First-principles data

Ge3Se4 [I-42m] | r²SCAN+rVV10 | volume 22 Å³ per atom
chalcopyrite CuAlSe$_2$ | DFT-HSE06 | net moment 0.0 μB per atom
CsLiZnO2 [I-4m2] | AFQMC on cohesion (against r²SCAN) | correction by AFQMC to the cohesive energy 0.01 eV per atom
HgSO4 [F-43m] | DFT-r2SCAN | net moment 0.0 μB per atom
Y3CuGeSe7 [P63], (10-11) surface | DFT-r2SCAN | surface energy 0.6 J/m²
K$_2$AlH$_4$F [P4/mmm, No. 123] | AFQMC on the volume (against r²SCAN) | correction by AFQMC to the volume -1.8 %
GeSi2O6 [C2] | DFT-r2SCAN | energy of formation -2.6 eV per atom
CuP$_2$ [P2$_1$/c, No. 14] | DFT-r2SCAN | net moment 0.0 μB per atom
Ni2Zn11 [I-43m] | DFT-r2SCAN | density 8.11 g/cm³ | energy above competing phases -15 meV/atom | cohesive energy 2.13 eV/atom | states at Fermi level 0.13 per eV per atom
CdP4 [P21/c] | DFT-r2SCAN | energy of formation -0.1 eV per atom
Sb$_3$AsS$_6$ [Pmc2$_1$, No. 26] | G0W0 with spin-orbit coupling | calculated band gap 1.5 eV
Sc$_4$AsTe$_3$ [I4/mmm, No. 139] | r²SCAN+rVV10 | shear modulus 40 GPa | Young's modulus 101 GPa
MgZr$_2$O$_5$ [C2/c, No. 15] | diffusion Monte Carlo on cohesion (with LDA's fixed nodes, against r²SCAN) | correction by diffusion Monte Carlo to the cohesive energy 0.07 eV per atom
rhombohedral Ir$_3$Te$_8$ | r²SCAN+rVV10 | volume 24 Å³ per atom
La$_3$SnSi [Cmmm, No. 65] | r²SCAN+rVV10 | calculated band gap 0.0 eV
Tm$_2$S$_3$ [Ia$\bar{3}$, No. 206] | G₀W₀@r²SCAN (remark: 4f levels left out) | least direct gap by G0W0 from r2SCAN 3.87 eV | excess of the least direct gap over the band gap by G0W0 from r2SCAN 0.00 eV
MnAl$_3$(112) surface [Cmcm, No. 63] | DFT-r2SCAN | work function 4.3 eV
LaPtSi$_2$(001) surface [Cmcm, No. 63] | DFT-r2SCAN | work function 3.8 eV
MgInGaSe$_4$ [I$\bar{4}$, No. 82] | r²SCAN+rVV10 | shear modulus 19 GPa | Young's modulus 50 GPa
Ba$_3$HfNb$_4$O$_{15}$ [P4bm, No. 100] | r²SCAN+rVV10 | bulk modulus 147 GPa
HgZnTeS [R3m, No. 160] | r²SCAN+rVV10 | density 6.62 g/cm³ | energy above competing phases 153 meV/atom | cohesive energy 2.42 eV/atom
Ca$_2$BiMnO$_6$(10$\bar{2}$) surface [P$\bar{1}$, No. 2] | DFT-r2SCAN (remark: perhaps lowered by a distortion) | surface energy 0.8 J/m²
ThIrBi [F$\bar{4}$3m, No. 216] | DFT-r2SCAN | volume 27 Å³ per atom
KLi$_2$(OH)$_3$ [Cmcm, No. 63] | r²SCAN+rVV10 | net moment 0.0 μB per atom